First-principles data

YAG (Y3Al5O12) (space group Ia-3d), Fe on Y's site
functional: DD-RSH-CAM
nearest-neighbor Fe-O distance (charge state +3): 1.89 Å
off-center displacement of Fe (charge state +3): 0.71 Å
nearest-neighbor Fe-O distance (charge state +2): 1.94 Å
off-center displacement of Fe (charge state +2): 0.67 Å
nearest-neighbor Fe-O distance (charge state +1): 1.94 Å
off-center displacement of Fe (charge state +1): 0.66 Å

rhombohedral TiBaO3, substitutional Fe on the Ti site
functional: HSE
nearest-neighbor Fe-O distance (charge state +4): 1.72 Å
off-center displacement of Fe (charge state +4): 0.15 Å
nearest-neighbor Fe-O distance (charge state +3): 1.75 Å
off-center displacement of Fe (charge state +3): 0.01 Å
nearest-neighbor Fe-O distance (charge state +2): 1.73 Å
off-center displacement of Fe (charge state +2): 0.05 Å

ZrHfO4 (space group P21), Fe interstitial defect, an ordered alloy
functional: HSE
nearest-neighbor Fe-O distance (charge state +5): 1.79 Å
nearest-neighbor Fe-O distance (charge state +4): 1.81 Å
nearest-neighbor Fe-O distance (charge state +3): 1.83 Å
nearest-neighbor Fe-O distance (charge state +2): 1.87 Å
nearest-neighbor Fe-O distance (charge state +1): 1.92 Å
nearest-neighbor Fe-O distance (charge state 0): 1.90 Å